{"compound": "ordered Sn0.75Ge0.25O2", "space_group": "P2/m, monoclinic", "method": "HSE06", "calculated band-gap energy [eV]": 2.87}